Computed values

Within LAK on r2SCAN geometries, an O atom (bonded to 1 In, 1 Ga and 1 Zn; 2.49 Å from the defect) at interstitial H (charge -1; as H on metal; nearest metals In at 1.7 Å, Ga at 2.4 Å, In at 2.6 Å, In at 3.1 Å and In at 3.2 Å) in amorphous-phase InGaZnO4 (remark: such values missed their lab check; a learned potential made the glass; usually not the lowest form at this charge) is found to have a quadrupole coupling C_Q of ¹⁷O of 4.28 MHz.